Calculated properties

Task: estimate the DLPNO-CCSD(T)/CBS//B3LYP-D4 plus ωB97M-V/SMD solvation with no outer waters and a literature proton hydration energy result for the aqueous equilibrium [TaO(OH)3(H2O)2] + NO3⁻ + H⁺ ⇌ [Ta(NO3)(OH)4(H2O)] + H2O (ligand, in any protonation state: nitrate) (remark: not checked against measurements, and ωB97M-V/SMD's mean absolute error on binding constants is 8.1 log units).
Answer: logarithm of the equilibrium constant (log_10 K) at 25 °C 0.2

Q: What does ωB97M-V/C-PCM//B3LYP-D4 with no outer waters and a literature proton hydration energy give for the addition of H⁺ and Cl⁻ to neutral [SnCl(OH)₃(H₂O)₂] in water to form [SnCl₂(OH)₂(H₂O)₂] with elimination of H₂O (remark: not checked against measurements, and ωB97M-V/SMD's mean absolute error on binding constants is 8.1 log units)?
A: The logarithm of the equilibrium constant (log_10 K) at 25 °C is 3.3.